Simulation summary

With r2SCAN, we obtain for tetragonal MgNiGa5 (P4/mmm, no. 123) a bulk elastic modulus of 80 GPa.
With r2SCAN, we obtain for Sc8Te (P-62m) a bulk elastic modulus of 60 GPa.
With r2SCAN, we obtain for tetragonal MnHfN2 (I41/amd, no. 141) a bulk elastic modulus of 194 GPa.
With r2SCAN, we obtain for Mg4Ir2In5 (P2/m) a bulk elastic modulus of 59 GPa.
With r2SCAN, we obtain for orthorhombic Sr2GaSi (Amm2, no. 38) a bulk elastic modulus of 40 GPa.
With r²SCAN+rVV10, we obtain for AgIn5Te8 (P-42m) a bulk elastic modulus of 29 GPa.
Calculations on tetragonal TaPt2Cu (I4/mmm, no. 139) with r2SCAN yield a bulk elastic modulus of 260 GPa.
Calculations on orthorhombic V6AuAl5 (Immm, no. 71) with r2SCAN yield a bulk elastic modulus of 125 GPa.